| Compound | Case | Theory | Remark | Result |
|---|---|---|---|---|
| bare Co(0001) | surface Co atom (bonded to 9 Co, and to Al of the adsorbate; level with the adsorbate-free surface's top heavy atom; one of 3 alike) beside the adsorbed product of the step AlMe* → Al* + Me* (earlier: AlMe3 monomer dissociates at its bond to Me, then the fragment gives Me to the face), coverage 1.19 per nm² | r²SCAN ΔSCF on r²SCAN+rVV10 geometries | its lab check passed, but had no case like this; the product may have lower forms; about the mean of a spin-split line | Co 2p3/2 binding energy shift relative to the substrate peak -0.02 eV; ΔBE_initial(Co 2p3/2) vs. substrate peak -0.12 eV; relaxation contribution to the Co 2p3/2 chemical shift with respect to the substrate peak 0.10 eV |
| clean CoSi2(111) surface with Si–Co–Si trilayer termination | surface Co atom (bonded to 7 Si, and to Br of the adsorbate; 0.5 Å below the adsorbate-free surface's top heavy atom; one of 2 alike) beside reacted SiBr4 (split into Br2Si (on Co and Si) and 2 × Br (on Co and Si)), surface coverage 0.91 nm⁻² | RPBE ΔSCF on r²SCAN+rVV10 geometries | its lab check passed, but had no case like this; other products may be lower | Co 2p3/2 binding energy shift relative to the substrate peak -0.26 eV |